HfZrN [Pm], +1.5% biaxial strain in the (001) plane, other dimensions held
functional: PET-OMat-S (machine-learned potential)
E_strain: 8.899 meV atom⁻¹
mean in-plane stress (negative in compression): 5.817 GPa

NiAs-type CrTe [P63/mmc], +1% biaxial strain in the (0001) plane
functional: PET-OMat-S (machine-learned potential)
remark: not the ground state
E_strain: 1.429 meV atom⁻¹
mean in-plane stress (negative in compression): 0.947 GPa

rock-salt AgF [Fm-3m], -2.4% uniaxial strain along [001]
functional: optB88-vdW
E_strain: 1.222 meV atom⁻¹
axial stress under uniaxial loading (tensile positive): -1.148 GPa

orthorhombic intermetallic NiFe [Pmmn], -1% biaxial strain in the (001) plane
functional: PET-OMat-S (machine-learned potential)
E_strain: 2.181 meV atom⁻¹
mean in-plane stress (negative in compression): -3.132 GPa

BaSrZr2O6 [Pmm2], +3% uniaxial strain along [001], other dimensions held
functional: rigid-ion Morse (force field)
remark: doubtful
E_strain: 13.90 meV atom⁻¹
axial stress under uniaxial loading (tensile positive): 9.546 GPa

MgIr2O4 [Fd-3m], +2% biaxial strain in the (001) plane
functional: PET-OMAD-S (machine-learned potential)
E_strain: 5.736 meV atom⁻¹
mean in-plane stress (negative in compression): 4.078 GPa

cubic potassium tin chloride (K2SnCl6) [Fm-3m], -1.2% uniaxial strain along [110]
functional: PET-MAD-S 1.6 (machine-learned potential)
E_strain: 0.316 meV atom⁻¹
axial stress under uniaxial loading (tensile positive): -0.318 GPa

monoclinic ordered Si0.375Ge0.625 [Pm], +2% biaxial strain in the (010) plane, other dimensions held
functional: Tersoff (force field)
E_strain: 10.64 meV atom⁻¹
mean in-plane stress (negative in compression): 3.777 GPa

rhombohedral ordered Mg0.5Zn0.5O [R-3m], -1.6% uniaxial strain along [1-100]
functional: rev-vdW-DF2
E_strain: 1.974 meV atom⁻¹
axial stress under uniaxial loading (tensile positive): -3.894 GPa

trigonal magnesium zinc oxide (Mg2ZnO3) [P-3m1], -1.2% biaxial strain in the (0001) plane
functional: rigid-ion Morse (force field)
E_strain: 3.139 meV atom⁻¹
mean in-plane stress (negative in compression): -4.565 GPa

tetragonal lead zirconium titanium oxide (Pb2ZrTiO6) [I4mm], -0.8% biaxial strain in the (001) plane
functional: r2SCAN
E_strain: 1.218 meV atom⁻¹
mean in-plane stress (negative in compression): -1.658 GPa

monoclinic indium gallium aluminum phosphide (InGa2AlP4) [Cm], -2% biaxial strain in the (010) plane
functional: PBE
E_strain: 9.110 meV atom⁻¹
mean in-plane stress (negative in compression): -3.269 GPa

monoclinic Ge11Si [Cm], +1% biaxial strain in the (010) plane, other dimensions held
functional: Tersoff (force field)
E_strain: 2.721 meV atom⁻¹
mean in-plane stress (negative in compression): 1.885 GPa

tetragonal strontium zirconium hafnium oxide (Sr3ZrHf2O9) [P4/mmm], -2.25% biaxial strain in the (110) plane
functional: r2SCAN
remark: doubtful
E_strain: 16.45 meV atom⁻¹

tetragonal strontium calcium titanium oxide (SrCaTi2O6) [I-42m], -2.4% biaxial strain in the (001) plane
functional: rigid-ion Morse (force field)
E_strain: 11.36 meV atom⁻¹
mean in-plane stress (negative in compression): -6.650 GPa

hexagonal intermetallic Mn3Pt [P63/mmc], +4.5% uniaxial strain along [1-100]
functional: revPBE
remark: doubtful: it includes the strain energy of another functional's geometry
E_strain: -2.756 meV atom⁻¹

beta-K2SO4-type Ba2SiO4, +1.5% biaxial strain in the (010) plane, other dimensions held
functional: PBEsol
E_strain: 3.452 meV atom⁻¹
mean in-plane stress (negative in compression): 2.578 GPa

trigonal cobalt nickel silicide (CoNi2Si6) [P-3m1], -1.5% biaxial strain in the (0001) plane
functional: GFN1-xTB (tight binding)
E_strain: 2.812 meV atom⁻¹
mean in-plane stress (negative in compression): -1.600 GPa

orthorhombic intermetallic YZr2Ni3Al3 [Imm2], -1.2% biaxial strain in the (001) plane
functional: PBE
remark: doubtful
E_strain: 3.168 meV atom⁻¹

Ta2NbV3N6 [P-6], +3% biaxial strain in the (0001) plane
functional: MACE-MPA-0 (machine-learned potential)
E_strain: 26.56 meV atom⁻¹
mean in-plane stress (negative in compression): 12.73 GPa

RbC8 [Fddd], +1.2% uniaxial strain along [010]
functional: PET-OMAD-S (machine-learned potential)
E_strain: 3.395 meV atom⁻¹
axial stress under uniaxial loading (tensile positive): 6.840 GPa

orthorhombic GaInPSb [Pmm2], +1.2% biaxial strain in the (100) plane
functional: r2SCAN
E_strain: 2.868 meV atom⁻¹
mean in-plane stress (negative in compression): 1.458 GPa

cubic tungsten gallium nitride (W3GaN) [Pm-3m], -3.6% uniaxial strain along [001], other dimensions held
functional: PET-OMat-S (machine-learned potential)
E_strain: 33.70 meV atom⁻¹
axial stress under uniaxial loading (tensile positive): -22.23 GPa

cubic CdS [F-43m], -3% uniaxial strain along [001]
functional: r2SCAN
E_strain: 1.876 meV atom⁻¹
axial stress under uniaxial loading (tensile positive): -0.693 GPa

rhombohedral ordered CoGe0.25Si0.75 [R3], +3% biaxial strain in the (0001) plane, other dimensions held
functional: PBEsol
E_strain: 29.07 meV atom⁻¹
mean in-plane stress (negative in compression): 13.36 GPa

trigonal ordered Ge0.25Si0.75 [P3m1], -2.4% biaxial strain in the (0001) plane
functional: GFN1-xTB (tight binding)
E_strain: 15.26 meV atom⁻¹
mean in-plane stress (negative in compression): -4.656 GPa

Ti4SeS7, sheet, +1.5% uniaxial strain along a shortest lattice vector
functional: GFN1-xTB (tight binding)
remark: doubtful: the cells may differ in a second way, such as a distortion that only some of them made, so their differences needn't come from the stated change
E_strain: 0.871 meV atom⁻¹
uniaxial stress as force per unit width (positive for tension): 0.650 N/m

rhombohedral InTlGeCl3I3 [R3m], -1% biaxial strain in the (0001) plane
functional: rev-vdW-DF2
E_strain: 0.973 meV atom⁻¹
mean in-plane stress (negative in compression): -0.367 GPa

trigonal GeSi3C3Sn [P3m1], +2.4% biaxial strain in the (11-20) plane
functional: PET-OMat-S (machine-learned potential)
E_strain: 14.34 meV atom⁻¹
mean in-plane stress (negative in compression): 6.437 GPa

hcp Ir [P63/mmc], +1.5% biaxial strain in the (11-20) plane
functional: GFN1-xTB (tight binding)
E_strain: 8.356 meV atom⁻¹
mean in-plane stress (negative in compression): 5.296 GPa

trigonal GeBi3SbTe7 [P3m1], +1.2% biaxial strain in the (0001) plane
functional: rev-vdW-DF2
E_strain: 1.947 meV atom⁻¹
mean in-plane stress (negative in compression): 0.777 GPa

hexagonal cobalt iridium nickel arsenide (Co2IrNiAs2) [P-62m], +2% biaxial strain in the (0001) plane
functional: MACE-MPA-0 (machine-learned potential)
remark: doubtful: it relaxed to a cell whose proportions differ from the given one's by over 8%
E_strain: 5.980 meV atom⁻¹
mean in-plane stress (negative in compression): 3.184 GPa